{"compound": "Ir₂FeTi₃", "space_group": "P4/mmm", "method": "BLYP", "DOS within ~0.2 eV of EF [states/eV per atom]": 0.814}
{"compound": "Ag₂Ba", "space_group": "P6/mmm", "system": "(112̄0) slab, film thickness 14.4 Å", "method": "DFT-r2SCAN", "DOS within ~0.2 eV of EF [states/eV per atom]": 0.341}
{"compound": "Al₄CoGd₂Ge₂", "space_group": "I4/mmm", "system": "(001) slab, film thickness 9.7 Å", "method": "DFT-PBEsol", "DOS within ~0.2 eV of EF [states/eV per atom]": 0.703, "largest atomic spin magnetic moment [μ_B]": 6.932}
{"compound": "Hf4C2AsSe", "space_group": "P-6m2", "system": "(11-20) surface, 5.1 Å film", "method": "DFT-PBEsol", "DOS within ~0.2 eV of EF [states/eV per atom]": 0.599}
{"compound": "Sn₂La₂Sr", "space_group": "P4/mbm", "system": "(100) slab, film thickness 4.5 Å", "method": "SG4", "DOS within ~0.2 eV of EF [states/eV per atom]": 1.139}
{"compound": "GaCuMg₄", "space_group": "C2/c", "system": "(001) slab, film thickness 7.2 Å", "method": "DFT-PBEsol", "DOS within ~0.2 eV of EF [states/eV per atom]": 0.427}
{"compound": "In₂Ca₂SrGe", "space_group": "Cmcm", "system": "(010) slab, film thickness 11.7 Å", "method": "rev-vdW-DF2", "DOS within ~0.2 eV of EF [states/eV per atom]": 0.468}
{"compound": "Sn₂FeY₆", "space_group": "P6̄2m", "system": "(101̄0) slab, film thickness 20.9 Å", "method": "DFT-r2SCAN", "DOS within ~0.2 eV of EF [states/eV per atom]": 0.609, "spin polarization near the Fermi level [%]": -3.63, "largest atomic spin magnetic moment [μ_B]": 2.666}
{"compound": "SnCoRhTi", "space_group": "F4̄3m", "method": "DFT (LDA)", "remark": "not the ground state", "DOS within ~0.2 eV of EF [states/eV per atom]": 1.062, "average band velocity magnitude at EF [10⁵ m/s]": 1.799, "spin polarization near the Fermi level [%]": -19.29, "largest atomic spin magnetic moment [μ_B]": 0.884}
{"compound": "Ti4GaGeN2", "space_group": "P-6m2", "method": "vdW-DF3-opt1", "DOS within ~0.2 eV of EF [states/eV per atom]": 0.494}
{"compound": "NiV", "space_group": "P4/mmm", "system": "(110) slab, film thickness 10.6 Å", "method": "WC", "DOS within ~0.2 eV of EF [states/eV per atom]": 1.198}
{"compound": "Fe2Pt2PdNi", "space_group": "Cm", "system": "(010) surface, 7.6 Å film", "method": "HSE12", "DOS within ~0.2 eV of EF [states/eV per atom]": 0.204, "spin polarization near the Fermi level [%]": -15.16, "largest atomic spin magnetic moment [μ_B]": 3.598}
{"compound": "ScHfAg", "space_group": "Pnma", "system": "(010) surface, 9.5 Å film", "method": "WC", "DOS within ~0.2 eV of EF [states/eV per atom]": 1.123}
{"compound": "PtCaP", "space_group": "P6̄m2", "method": "v2-sregTM", "DOS within ~0.2 eV of EF [states/eV per atom]": 0.391, "average band velocity magnitude at EF [10⁵ m/s]": 7.010}
{"compound": "CoRu₃Sc₄", "space_group": "I4/mmm", "method": "DFT-PBEsol", "DOS within ~0.2 eV of EF [states/eV per atom]": 0.838, "Hill-averaged shear modulus GH [GPa]": 61.84, "isotropic Young's modulus in the Voigt–Reuss–Hill (VRH) scheme [GPa]": 163.1, "elastic modulus C11 [GPa]": 229.1, "elastic modulus C12 [GPa]": 123.9, "elastic modulus C13 [GPa]": 96.29}
{"compound": "Zr₅C₄N", "space_group": "Immm", "method": "r2SCAN+SOC", "DOS within ~0.2 eV of EF [states/eV per atom]": 0.156}
{"compound": "Sc5IrNi4", "space_group": "P4/mmm", "system": "(110) surface, 6.6 Å film", "method": "DFT-HSE06", "remark": "doubtful", "DOS within ~0.2 eV of EF [states/eV per atom]": 0.558}
{"compound": "PdAuSnBi", "space_group": "P3m1", "system": "(11-20) surface, 4.3 Å film", "method": "DFT-r2SCAN", "DOS within ~0.2 eV of EF [states/eV per atom]": 0.495}
{"compound": "TaNbCrRu", "system": "(110) film, about 11 Å thick, with Mn for the outermost Cr", "method": "DFT-HSE06", "remark": "doubtful", "DOS within ~0.2 eV of EF [states/eV per atom]": 0.487}
{"compound": "Ca4FeO5", "space_group": "I4/m", "method": "PBEsol+U", "remark": "doubtful: the run may have ended in a false, metastable or unconverged electronic or spin state", "DOS within ~0.2 eV of EF [states/eV per atom]": 0.361, "spin polarization near the Fermi level [%]": -100}
{"compound": "Ag₄SbSe₄", "space_group": "C2/m", "method": "rMS-RPBEl", "remark": "doubtful", "DOS within ~0.2 eV of EF [states/eV per atom]": 0.272}
{"compound": "MoBa₂O₄", "space_group": "I4/mmm", "system": "(001) slab, film thickness 20.2 Å", "method": "DFT-r2SCAN", "DOS within ~0.2 eV of EF [states/eV per atom]": 0.434}
{"compound": "Sn₃ScMg₂", "space_group": "Cmmm", "system": "(100) slab, film thickness 6.7 Å", "method": "DFT-PBEsol", "remark": "doubtful", "DOS within ~0.2 eV of EF [states/eV per atom]": 0.635}
{"compound": "Zn₂IrTi", "space_group": "P2₁/m", "system": "(010) slab, film thickness 8.5 Å", "method": "DFT (LDA)", "DOS within ~0.2 eV of EF [states/eV per atom]": 0.648}
{"compound": "Pd₈Pt₂Rh", "space_group": "C2/m", "system": "(110) slab, film thickness 11.2 Å", "method": "DFT-r2SCAN", "DOS within ~0.2 eV of EF [states/eV per atom]": 1.923}
{"compound": "CoTa₄Si", "space_group": "I422", "system": "(100) slab, film thickness 12.2 Å", "method": "DFT (LDA)", "DOS within ~0.2 eV of EF [states/eV per atom]": 0.915}
{"compound": "In₄GeS₃", "space_group": "I4/mmm", "method": "DFT-r2SCAN", "DOS within ~0.2 eV of EF [states/eV per atom]": 0.250}
{"compound": "Ga₂Cu₃NiHf₂", "space_group": "P3m1", "system": "(112̄0) slab, film thickness 4.1 Å", "method": "DFT-HSE06", "DOS within ~0.2 eV of EF [states/eV per atom]": 0.450}
{"compound": "RhCo4", "space_group": "R-3m", "system": "(10-11) surface, 6.6 Å film", "method": "DFT-r2SCAN", "DOS within ~0.2 eV of EF [states/eV per atom]": 0.882, "spin polarization near the Fermi level [%]": -57.88, "largest atomic spin magnetic moment [μ_B]": 2.171}
{"compound": "Ir₄ScY₃", "space_group": "P4/mmm", "system": "(110) slab, film thickness 9.3 Å", "method": "DFT-r2SCAN", "DOS within ~0.2 eV of EF [states/eV per atom]": 0.695}
{"compound": "In₄Cu", "space_group": "P4/nbm", "system": "(001) slab, film thickness 17.3 Å", "method": "DFT-PBEsol", "DOS within ~0.2 eV of EF [states/eV per atom]": 0.470}
{"compound": "V3GaC", "space_group": "Cmcm", "system": "(110) surface, 5.7 Å film", "method": "HSE12", "DOS within ~0.2 eV of EF [states/eV per atom]": 0.489}